Calculated properties

With r²SCAN, we obtain for V2Fe3Zn2 (#65) a 3d orbital population per V atom (occupied states) of 4.0, a centre of gravity of the occupied V 3d states with respect to the Fermi energy of -2.43 eV, a 3d orbital population per Fe atom (occupied states) of 6.8, a centre of gravity of the occupied Fe 3d states with respect to the Fermi energy of -2.78 eV, a 3d orbital population per Zn atom (occupied states) of 10 and a centre of gravity of the occupied Zn 3d states with respect to the Fermi energy of -7.44 eV. With r²SCAN, we obtain for PuNiC2 (#38) a total magnetic moment per atom of 0.00 μ_B/atom. With r²SCAN, we obtain for YMnPt6 (#123) a magnitude of the Mn spin magnetic moment with spin-orbit coupling of 4.14 μB, a magnitude of the Pt spin magnetic moment with spin-orbit coupling of 0.11 μB and a spin contribution to the total magnetic moment with SOC of 4.74 μB per formula unit. With HSE, we obtain for CuInHfTe2S (#63) a computed direct band gap of 0.63 eV, a computed electronic band gap E_g with SOC included of 0.49 eV and a computed lowest direct bandgap including spin-orbit interaction of 0.49 eV. Calculations on Ba4Fe3MoO12 (#123) with r²SCAN+U shifted to the HSE06 gap yield a refractive index n (λ → ∞) of 2.64, a high-frequency dielectric constant ε_∞ of 6.98, a 589 nm refractive index of 2.35, a birefringence Δn at long wavelengths of 0.310, an optical anisotropy Δn (589 nm) of 0.322 and a photon energy hν at the 1 per micron onset of direct absorption of 1.41 eV. With r²SCAN, we obtain for TaNi6Zn5 (#65) an average net Bader charge per Ta atom of 1.24 e, an average net Bader charge per Ni atom of -0.36 e and an average net Bader charge per Zn atom of 0.18 e. Calculations on CsBa2MoF8 (#10) with r²SCAN+U yield a computed direct band gap of 4.66 eV. Calculations on CaCd3Br8 (#166) with r²SCAN+rVV10 yield a m_n* parallel to the (001) plane of 0.31 m₀ and an electron effective mass along the c axis of 0.35 m₀. Calculations on digallium tritelluride (Ga2Te3) (#14) with r²SCAN+rVV10 yield an average net Bader charge per Ga atom of 0.68 e and an average net Bader charge per Te atom of -0.45 e. With r²SCAN, we obtain for MoAl5 (#150) an interband contribution to ε_2 at 3 eV of 26 and an interband contribution to ε_2 at 5 eV of 14. With r²SCAN, we obtain for BaCuScS3 (#63) an abs(C_Q) for Cu of 4.38 MHz, a highest ν_NQR(Cu) of 2.24 MHz, a principal EFG component V_zz at the Sc site of 0.92 ×10²¹ V/m², an EFG asymmetry (Sc) of 0.28, an abs(C_Q) for Sc of 4.90 MHz and a highest ν_NQR(Sc) of 1.04 MHz. Calculations on Ti2FeRh (#123) with r²SCAN yield an interband contribution to ε_2 at 0.5 eV of 43, an interband contribution to ε_2 at 0.75 eV of 42, an interband contribution to ε_2 at 1 eV of 41, an interband contribution to ε_2 at 1.25 eV of 32, an interband contribution to ε_2 at 1.5 eV of 25 and an interband contribution to ε_2 at 2 eV of 21.